Calculated properties

HSE06 run on wurtzite AlN, Mg-vacancy pair (Mg_Al–Va_Al), charge 0, spin 1, about Cs symmetry, nucleus: Al with 4 N at 1.87 to 1.88 Å, 5.11 Å from the atom with the most spin, mean of 2 alike (remark: the ground state is unsure; may be spin-contaminated; the isotropic part lacks core polarization) finished: isotropic hyperfine parameter a for ²⁷Al = -14.5 MHz, ²⁷Al dipolar hyperfine coupling b (A_∥ = a_iso + 2b) = 0.68 MHz
DD-PBE0 on HSE06 geometries run on α-Al2O3 (R-3c), Ca on Al's site next to Si on Al's site, charge +1, spin 1/2, about C1 symmetry, nucleus: Al with 6 O at 1.85 to 1.99 Å, 1.87 Å from the atom with the most spin (remark: the isotropic part lacks core polarization) finished: isotropic hyperfine parameter a for ²⁷Al = -12.5 MHz, ²⁷Al dipolar hyperfine coupling b (A_∥ = a_iso + 2b) = 0.76 MHz
HSE06 run on wurtzite GaN (P63mc), Al on Ga's site next to Mg on Ga's site, charge 0, spin 1/2, about C1 symmetry, nucleus: Al with 4 N at 1.85 to 1.91 Å, part of the defect, 3.8 Å from the atom with the most spin (remark: may not be the lowest state of this charge; not fully relaxed; the cell is far too small for this state; the isotropic part lacks core polarization) finished: isotropic hyperfine parameter a for ²⁷Al = -4.21 MHz, ²⁷Al dipolar hyperfine coupling b (A_∥ = a_iso + 2b) = 0.06 MHz
DD-PBE0 on HSE06 geometries run on ordered Hf0.5Zr0.5O2 (Pc, No. 7), Al-Ga pair (Al_Hf–Ga_Hf), polar orthorhombic phase, Hf and Zr in alternate (001) planes, charge -1, spin 1/2, about C1 symmetry, nucleus: Al with 6 O at 1.85 to 2.04 Å, part of the defect, 1.85 Å from the atom with the most spin (remark: this charge is never the stable one; the isotropic part lacks core polarization) finished: isotropic hyperfine parameter a for ²⁷Al = -30.0 MHz, ²⁷Al dipolar hyperfine coupling b (A_∥ = a_iso + 2b) = 1.31 MHz